Computed values

Crystal; Symmetry; Case; Method; Remark; Result
monoclinic hafnia; -; Au_Hf center, N↑ − N↓ equivalent to 1 μB at q = -2 and 0 μB at q = -3; r²SCAN; "it has rearranged away from the named sites; the carrier changes its orbital on the way; one vibration describes it poorly; such barriers missed their lab check, and real ones can be far lower"; "classical electron-capture energy barrier from the crossing of the configuration-coordinate curves, initial charge -2 0.03 eV; nonradiative electron capture barrier in the Marcus approximation, charge state -2 before capture 0.00 eV"
silicon (Si); -; V_Si–In_Si center, N↑ − N↓ equivalent to 2 μB at q = -1 and 1 μB at q = -2; DD-r2SCAN; "it has rearranged away from the named sites; the spin is unsure; such barriers missed their lab check, and real ones can be far lower"; "classical electron-capture energy barrier from the crossing of the configuration-coordinate curves, initial charge -1 0.00 eV; nonradiative electron capture barrier in the Marcus approximation, charge state -1 before capture 0.00 eV"
monoclinic zirconium dioxide; P21/c, no. 14; Ru_Zr center, spin magnetic moments of 1 and 0 μB in charge states -3 and -4, respectively, metastable in charge state -4; r²SCAN; "one charge is never the lowest (negative U); it has rearranged away from the named sites; such barriers missed their lab check, and real ones can be far lower"; "classical electron-capture energy barrier from the crossing of the configuration-coordinate curves, initial charge -3 0.23 eV; nonradiative electron capture barrier in the Marcus approximation, charge state -3 before capture 0.21 eV"
zinc-blende GaAs; F-43m; As on Ga's site, net spin 0 μB at charge +2 and 1 μB at charge +1; DD-r2SCAN; "from an extrapolated curve; such barriers missed their lab check, and real ones can be far lower"; classical electron-capture energy barrier from the crossing of the configuration-coordinate curves, initial charge +2 0.95 eV
beta-silicon nitride; -; N_i center, spin magnetic moments of 0 and 1 μB in charge states -1 and -2, respectively, metastable in charge state -1; HISS; "one charge is never the lowest (negative U); from an extrapolated curve; such barriers missed their lab check, and real ones can be far lower"; "classical electron-capture energy barrier from the crossing of the configuration-coordinate curves, initial charge -1 0.44 eV; nonradiative electron capture barrier in the Marcus approximation, charge state -1 before capture 0.27 eV; Marcus barrier for hole capture in charge state -2 0.11 eV"
gallium nitride (GaN); -; Na_Ga center, N↑ − N↓ equivalent to 1 μB at q = -1 and 0 μB at q = -2; HISS; "from an extrapolated curve; such barriers missed their lab check, and real ones can be far lower"; classical barrier for hole capture at charge state -2 (configuration-coordinate diagram) 0.41 eV
α-Al2O3; R-3c; P on O's site, net spin 0 μB at charge +5 and 1 μB at charge +4; DD-r2SCAN; "it has rearranged away from the named sites; an unsure charge correction; such barriers missed their lab check, and real ones can be far lower"; "classical barrier for hole capture at charge state +4 (configuration-coordinate diagram) 0.54 eV; Marcus barrier for hole capture in charge state +4 0.53 eV"
4H-silicon carbide; -; Tc_Si center, h configuration on the Si sublattice, M(q = 0) = 1 μ_B, M(q = -1) = 0 μ_B; HSE06; such barriers missed their lab check, and real ones can be far lower; "classical electron-capture energy barrier from the crossing of the configuration-coordinate curves, initial charge 0 0.28 eV; nonradiative electron capture barrier in the Marcus approximation, charge state 0 before capture 0.25 eV"
IGZO (InGaZnO4); P2/m, no. 10; V_O–Al_Zn center, cation-ordered structure, O site coordinated by 3 In + 1 Zn (mean distance 2.12 Å), total magnetic moment 0 μB for q = +3 and 1 μB for q = +2; r²SCAN; "one charge is never the lowest (negative U); the pair isn't bound at some charges; such barriers missed their lab check, and real ones can be far lower"; classical barrier for hole capture at charge state +2 (configuration-coordinate diagram) 0.10 eV
germanium (Ge); -; O_Ge center, N↑ − N↓ equivalent to 0 μB at q = 0 and 1 μB at q = -1; DD-r2SCAN; "it has rearranged away from the named sites; from an extrapolated curve; such barriers missed their lab check, and real ones can be far lower"; "classical electron-capture energy barrier from the crossing of the configuration-coordinate curves, initial charge 0 0.38 eV; classical barrier for hole capture at charge state -1 (configuration-coordinate diagram) 0.09 eV"
α-quartz silica; P3221, no. 154; H_i–C_O center, N↑ − N↓ equivalent to 1 μB at q = 0 and 0 μB at q = -1; r²SCAN; "from an extrapolated curve; such barriers missed their lab check, and real ones can be far lower"; classical barrier for hole capture at charge state -1 (configuration-coordinate diagram) 2.41 eV
cubic diamond (carbon); -; Cu_C center, N↑ − N↓ equivalent to 2 μB at q = -1 and 1 μB at q = -2; r²SCAN; "the carrier changes its orbital on the way; from an extrapolated curve; such barriers missed their lab check, and real ones can be far lower"; classical electron-capture energy barrier from the crossing of the configuration-coordinate curves, initial charge -1 0.76 eV